monoclinic hafnium oxide, lithium interstitial, net spin 1 μB at charge 0 and 0 μB at charge -1; DD-r2SCAN (remark: one charge is never the lowest (negative U); the host also self-traps holes; such values missed their lab check); vertical transition energy for radiative hole capture, initial charge state -1 5.06 eV
interstitial H in amorphous InGaZnO4; DD-PBE0 (remark: a learned potential made the glass; not checked against measurements); standard deviation across defect sites of the +1/-1 thermodynamic transition level (non-hydride configurations excluded at charge -1) 0.19 eV
F-terminated amorphous SiO2 (4.1 F nm⁻²), reaction Mo(CO)6 → Mo(CO)5* + CO, 1.45 nm² cell, gas at 10 Pa; transition-state theory on optB88-vdW//r2SCAN+rVV10 (remark: not checked against measurements; one patch of a glass that a learned potential made; the slab has a lower form); decadic logarithm of the rate constant for release of the gaseous product from the surface in s⁻¹ at 250 °C 12.9
IrSi [Pnma], free-standing 0.55 nm thick (100) film, 6 atomic layers, both faces Si-terminated and cut 1.00 Å above the next Ir layer, 300 K, current along [001]; PBEsol + non-self-consistent spin-orbit coupling on rescaled r2SCAN geometries (remark: not checked against measurements); ballistic conductance per width G/W at -0.2 eV relative to the Fermi level 4.77 G₀/nm; ballistic conductance per width G/W at -0.1 eV relative to the Fermi level 3.65 G₀/nm; ballistic conductance per width G/W at +0.1 eV relative to the Fermi level 4.40 G₀/nm; ballistic conductance per width G/W at +0.2 eV relative to the Fermi level 5.14 G₀/nm
ion-pair production in the gas phase (e + BH3(PH3) → BH2(PH3)⁺ + H⁻ + e); CCSD(T)//ωB97X-D3(BJ) (remark: not checked against measurements); thermochemical onset at 0 K 9.82 eV
van der Waals stack of 3 GaS monolayers in AbbA-BccB-CaaC registry, sites lettered from the bottom, anions in capitals; LDA (remark: not checked against measurements; the LDA lacks long-range dispersion); per-interface interlayer cohesive energy 8.47 meV Å⁻²
aqueous conversion of [In(CH2N5)(CH3N5)(OH)(H2O)3]⁺ (octahedral, singlet, ligand bound by 2 ring N, protonated at ring N) to [In(CH3N5)2(OH)2(H2O)]⁺ (trigonal bipyramidal, singlet, ligand bound by 2 ring N, protonated at ring N ×2), balanced by liquid water; ligand, in any protonation state: 5-aminotetrazolate; ωB97M-V/SMD//B3LYP-D4 with no outer waters (remark: not checked against measurements); standard Gibbs energy change at 25 °C 12.1 kJ/mol
amorphous oxide of In and Zn in the atomic ratio 1:1, O atom (bonded to 2 In and 1 Zn; 2.83 Å from the defect) at interstitial H (charge -1; as H on metal; nearest metals In at 2.0 Å, In at 2.0 Å, Zn at 2.8 Å, In at 2.9 Å and In at 3.8 Å); r2SCAN (remark: not checked against measurements; a learned potential made the glass; usually not the lowest form at this charge; without the cell's charged background, about 0.2 eV higher per unit of positive charge; with the core hole its sign may differ); O 1s XPS binding energy shift (initial-state approximation) referenced to the mean of all O sites in the defect-free film -0.22 eV; initial-state ΔBE(O 1s) vs. the same atom without the defect -0.30 eV
P substituting for Sc at the Σ5 (210)[001] symmetric tilt grain boundary in L12 Al3Sc, most stable site, one solute atom per 1.12 nm²; r2SCAN; distance between the phosphorus solute and its closest aluminum neighbor 2.54 Å; distance between the phosphorus solute and its closest scandium neighbor 2.75 Å; P solute charge from Bader analysis -2.40 e; Voronoi polyhedral volume of the P solute atom 16.5 Å3
polar orthorhombic ZrO2 (space group Pca2_1) with 3.12% of the cations replaced by Ga and 1.56% of the anions replaced by F, stress-free, one quasi-random Zr31GaO63F cell, single domain, axis 1 the long one and 3 along the polarization as counted from fluorite; HSE06 (remark: not checked against measurements); piezoelectric stress coefficient e33 -1.45 C/m2; piezoelectric stress coefficient e31 -2.20 C/m2; piezoelectric stress coefficient e32 -1.81 C/m2; piezoelectric stress coefficient e15 -0.39 C/m2; piezoelectric stress coefficient e24 0.66 C/m2
C2H2 adsorbed on the Cu(111) surface; rev-vdW-DF2; shortest C-Cu distance (adsorbate C, surface Cu) 2.03 Å; intra-adsorbate C–H bond length 1.10 Å; C–C bond length in the adsorbate 1.38 Å
amorphous Ga2O3, Ga atom (bonded to 4 O; 2.35 Å from the defect) at interstitial H (charge +1; as a hydroxyl; nearest metals Ga at 2.4 Å, Ga at 2.5 Å, Ga at 2.5 Å, Ga at 2.7 Å and Ga at 2.8 Å); r2SCAN (remark: such values missed their lab check; a learned potential made the glass); ⁷¹Ga quadrupolar coupling constant C_Q -17.6 MHz; electric field gradient asymmetry parameter 0.35
gaseous WF2⁻, anion of: tungsten difluoride; ωB97M-V//ωB97X-D3(BJ) (remark: a ground state's spin is unsure); ground-state 2S + 1 value 4
gaseous Zn(NCO), name: (isocyanato)zinc; ωB97M-V//ωB97X-D3(BJ); contribution of zinc 4s atomic orbitals to the molecular orbital that loses an electron on vertical ionization 70 %; contribution of nitrogen 2p atomic orbitals to the molecular orbital that loses an electron on vertical ionization 9 %; contribution of nitrogen 2s atomic orbitals to the molecular orbital that loses an electron on vertical ionization 6 %; proportion of the orbital losing an electron on vertical ionization that is not described by the free atoms' occupied shells 11 %; root-mean-square (RMS) radius of the orbital from which the electron is removed in vertical ionization 1.7 Å
Ru(0001) under a methylated silica monolayer that faces it with 2 methyl groups and 2 hydroxyl groups per Si8O12 cell, a model of a low-k dielectric; r2SCAN (remark: not checked against measurements; an idealized interface); W_ad 0.094 J/m²
reaction of adsorbed cyclo[C(CCH3)CHCH(O)CHCH] with adsorbed O to adsorbed cyclo[C(CCH2)CHCH(O)CHCH] and OH on Ru(10-11); rev-vdW-DF2 (remark: this method missed its lab check); E_a relative to separately adsorbed reactants 1.34 eV
gaseous MoH2Cp2; PBE0-D3(BJ); minimum Mo–C distance between the central atom and the ligands 2.227 Å; longest center-to-ligand Mo-C distance 2.317 Å; Mo–H(ligand) bond length at the Mo centre 1.674 Å; net atomic charge of the central Mo (IAO analysis) 0.64 e; Bader partial charge on the central molybdenum atom 1.28 e
diamond cubic Si [Fd-3m], Cl on Si's site; DD-RSH-CAM; minimum stable charge q_min 0.00 e
arsenic-doped silicon (Fd-3m) with a substitutional dopant concentration of 7.7×10²⁰ cm⁻³ (1.56 at.%), periodic array of neutral dopants, at the undoped r2SCAN lattice, no spin-orbit coupling; r2SCAN (remark: the same calculation in HSE06 missed its lab check); Fermi energy measured from the top of the valence band 0.990 eV; m*_e,opt 0.370 m₀; Drude plasma frequency 1.70 eV
hexagonal La2O3 [P-3m1], Zn on La's site, net spin 1 μB at charge -2 and 0 μB at charge -3; HSE06 + one-dimensional multiphonon theory (remark: one charge is never the lowest (negative U); other routes probably dominate; such values missed their lab check badly, and real capture can be far faster); direct multiphonon-emission cross section for conduction-band electron capture at 300 K, q = -2 2.1e-20 cm²; direct multiphonon-emission cross section for conduction-band electron capture at 150 K, q = -2 3.2e-21 cm²; direct multiphonon-emission cross section for conduction-band electron capture at 450 K, q = -2 4.8e-20 cm²; electron capture coefficient C_n at 300 K by direct multiphonon capture, initial charge state -2 2.4e-13 cm³/s; activation energy of the electron capture cross-section near 300 K, charge state -2 0.06 eV
ZnCl2⁻ + H2O⁺ ion-pair channel of gas-phase ZnCl2(OH2) under electron impact; CCSD(T)//ωB97X-D3(BJ) (remark: not checked against measurements); thermochemical onset at 0 K 12.09 eV
gas-phase dissociative electron attachment e⁻ + SiMeF2 → SiF2 + CH3⁻; PBE0-D3(BJ)//ωB97X-D3(BJ) (remark: not checked against measurements); thermochemical onset at 0 K 2.02 eV
gaseous Mo(SiH3)I3; PW6B95-D3(BJ)//ωB97X-D3(BJ) (remark: the singlet is spin-contaminated, so the true gap may be twice this); singlet–triplet gap (E_S − E_T) 31.9 kJ/mol
beta-silicon nitride [#176], gold replacing silicon, charge 0, spin 1/2, about C1 symmetry, nucleus: Si with 4 N at 1.69 to 1.74 Å, 1.69 Å from the atom with the most spin, the higher in isotropic coupling's size of 2 such; PBEsol on HSE06 geometries (remark: the ground state is unsure); Voronoi spin population of the atom 0.005 electrons
aqueous silicon–hydrogen bond oxidation in the SiH2(SiH3)–H cluster model of Si with HO2⁻ as the oxidant, 3 further explicit waters, etchant at 1 mol/L, multistep oxidation; DLPNO-CCSD(T)/CBS//B3LYP-D4 plus ωB97M-V/SMD solvation (remark: this method missed its lab check); free energy of the pre-reaction complex with respect to the isolated reactants at 25 °C 29.7 kJ/mol; ΔG_TS1 relative to the sum of the isolated reactants (Si–O bond making, T = 25 °C) 34.0 kJ/mol; ΔG(separated reactants → intermediate adduct) at 25 °C 24.0 kJ/mol; free energy of the second transition state (H–O bond forming, Si–H and O–O bonds breaking, hydrogen transfer) with respect to the isolated reactants at 25 °C 70.5 kJ/mol; Gibbs energy ΔG of the post-reactive complex relative to the reactants at infinite separation (25 °C) -428.0 kJ/mol
LuRuB4 [#55], r2SCAN structure, axes c < a < b; HSE06 + Boltzmann transport with a constant relaxation time (remark: the same calculation in r2SCAN missed its lab check on Hall coefficients for a constant mean free path); ordinary R_H (B ∥ a, B → 0, 295 K) -1.91 ×10⁻¹⁰ m³/C; weak-field ordinary Hall coefficient at 295 K with the magnetic field along the b axis -6.91 ×10⁻¹⁰ m³/C; ordinary Hall resistivity per unit field ρ_H/B at 295 K for weak B along c (negative for electron-like conduction) -10.8 ×10⁻¹⁰ m³/C; ordinary Hall effect (OHE) coefficient averaged over orientations at 295 K (weak field, negative for electrons) -6.54 ×10⁻¹⁰ m³/C
gaseous TiBr, name: titanium monobromide; r2SCAN-D4//ωB97X-D3(BJ) (remark: the doublet is spin-contaminated, so the true gap may differ much); ΔE_elec (doublet − quartet) 0.59 eV
Zn interstitial in a-Al2SiO5, charge +1, Fermi level at mid-gap, mean over cells' lowest sites; r2SCAN+rVV10 on r2SCAN geometries (remark: not checked against measurements; a learned potential made the glass); solution energy referenced to bulk Zn 1.34 eV; solution energy relative to an isolated Zn atom -0.34 eV
amorphous oxide with a metal composition of In:Ga:Zn = 2:1:3, O atom (bonded to 1 In, 1 Ga and 2 Zn; 3.56 Å from the defect) at interstitial H (charge +1; as a hydroxyl; nearest metals Zn at 2.5 Å, In at 2.7 Å, In at 2.7 Å, In at 2.7 Å and Zn at 2.9 Å); LAK on r2SCAN geometries (remark: such values missed their lab check; a learned potential made the glass; includes a lasting rearrangement of the glass); C_Q (e²qQ/h) of ¹⁷O -2.96 MHz
pseudomorphic Zn/Nb(100); r2SCAN+rVV10; in-plane misfit strain with respect to bcc (100) of the same atomic volume (positive in tension) 7.9 %
N in place of one Si atom 1.9 Å below the Si-terminated PtSi(011) surface, axes b < a < c, N relaxes off the site; r2SCAN+rVV10 on rescaled rev-vdW-DF2 geometries (remark: the same calculation in rev-vdW-DF2 missed its lab check on pure metals; metastable, as a structure with a displaced host atom lies lower; reference state: a whole plane shifted sideways, so it may depend on the slab's size); impurity segregation energy, E(this site) − E(same site type 5.1 Å deep) 0.07 eV
pristine Mo(110), reaction C6H6N* + H2O → aniline + OH* at a full inhibitor layer of aniline (bound by aniline → C6H6N* + ½ H2; 2.6 per nm²), 1.54 nm² cell; r2SCAN+rVV10; transition-state Bader charge of the reacting N atom -1.21 e; transition-state Bader charge of the reacting O atom -1.22 e; transition-state Bader charge of the reacting H atom 0.60 e